Crystal	Space group	Case	Functional	Result	experimental value
CaMn$_2$Si$_4$O$_{12}$	P$\bar{1}$	-	r2SCAN+U+rVV10	net magnetic moment 0.00 μB per atom	-
NdPbGe	Cmcm	-	r²SCAN	volume 26.9 Å³ per atom	-
AgCuZnSiS$_4$	Pna2$_1$	-	HSE	calculated band gap 2.90 eV	-
Sc4TaN5	Immm	-	r2SCAN+rVV10	net magnetic moment 0.00 μB per atom	-
Cu$_2$WTe$_4$	Pban	-	r2SCAN+rVV10	density 6.96 g/cm³; energy above competing phases 39 meV/atom; cohesive energy 3.86 eV/atom	-
Pd$_3$Pb$_2$Te$_2$	Pmmn	-	r2SCAN+rVV10	density 9.93 g/cm³; energy above competing phases 7 meV/atom; cohesive energy 3.91 eV/atom; states at Fermi level 0.23 per eV per atom	density 10.18 g/cm³ (pašavaite, calculated from X-ray cell)
Cr$_2$Zr$_2$GeO$_{12}$	Pbcn	-	r²SCAN	calculated band gap 2.35 eV	-
Pb$_2$(PO$_4$)Cl	P2$_1$/c	$\mathrm{S_{P}}$ center	the study of a defect in HSE06 (on r2SCAN's structures)	defect's donor level by HSE06, below the conduction-band bottom 1.00 eV; defect's acceptor level by HSE06, above the valence-band top 3.36 eV; defect's deepest level by HSE06, from the nearer band edge 1.00 eV	-
PbB$_2$O$_4$ (lead metaborate)	Pbcn	-	r²SCAN	net magnetic moment 0.00 μB per atom	-
Zr5InBi3	P63/mcm	(11-22) surface	r²SCAN	work function 3.93 eV	-
Be9C3N2	I-4m2	-	r²SCAN	volume 6.8 Å³ per atom	-
Bi$_4$Mn$_6$O$_{19}$	I23	-	SCAN	largest atomic moment 2.31 μB; magnetisation 0.58 T; size of the spin polarisation at Fermi level 100 %; lead of parallel spins over the best other order 22 meV per magnetic atom	-
Li$_4$CaIn$_2$GeTe$_4$S$_4$	P$\bar{4}$2m	-	r²SCAN	bulk modulus 32 GPa	-
La2Pd2Bi	P4/mbm	-	r²SCAN	net magnetic moment 0.00 μB per atom	-
HgZr(BO3)2	R-3	(01-12) surface	r²SCAN	ionization potential 7.63 eV	-
Zr$_4$Ni$_2$N	Fd$\bar{3}$m	-	r²SCAN	formation energy -0.84 eV per atom	-
Zr$_3$Pb$_2$C$_2$	P$\bar{3}$m1	-	r²SCAN	shear modulus 57.7 GPa; Young's modulus 142 GPa	-
OsIr$_2$	Cmcm	-	r2SCAN+rVV10	density 22.68 g/cm³; energy above competing phases 24 meV/atom; cohesive energy 7.91 eV/atom; states at Fermi level 0.74 per eV per atom	-
Co$_2$NiPt$_4$Cu$_2$	P$\bar{3}$m1	-	r²SCAN	density 15.05 g/cm³; energy above competing phases 109 meV/atom; cohesive energy 5.01 eV/atom; states at Fermi level 0.76 per eV per atom	-
YSnGe	Cmcm	-	r²SCAN	net magnetic moment 0.00 μB per atom	-
LaTa$_3$W$_2$MoS$_{12}$	P2$_1$/m	-	r2SCAN+rVV10	density 6.34 g/cm³; cohesive energy 5.93 eV/atom	-
SrReO$_4$	Cmcm	-	r²SCAN	shear modulus 66 GPa; Young's modulus 166 GPa	-
LiTaAl$_2$ (2 1 1) surface	P4/mmm	-	r²SCAN	work function 4.03 eV	-
Sc$_3$NiPt$_2$ (10$\bar{1}$0) surface	P$\bar{3}$m1	nonmagnetic calculation	r²SCAN	surface energy 1.49 J/m²	-
K3ReO5	P3121	-	HSE	volume 17.7 Å³ per atom	-
HgBe$_3$Br$_6$	R$\bar{3}$	-	r2SCAN+rVV10	shear modulus 6 GPa; Young's modulus 15 GPa	-
Mg$_2$ZnS$_3$	Cmc2$_1$	-	r2SCAN, averaged at 300 K, over all directions	mean hole mass 1.43 mₑ	-
CsTi$_3$Bi$_5$	P6/mmm	-	r2SCAN+rVV10	density 8.07 g/cm³; cohesive energy 3.53 eV/atom; states at Fermi level 0.514 per eV per atom	-
Mg$_{11}$InSe$_8$S$_4$	P1	-	r²SCAN	electronic permittivity by r2SCAN 4.54	-
Tl$_2$TiO$_5$	C2/c	-	r2SCAN+rVV10	volume 12.7 Å³ per atom	-
Ba35GdGe16O4	Pm	-	HSE	calculated band gap 0.00 eV	-
Cd$_3$BeO$_4$	P$\bar{4}$3n	-	r²SCAN	shear modulus 27 GPa; Young's modulus 77 GPa	-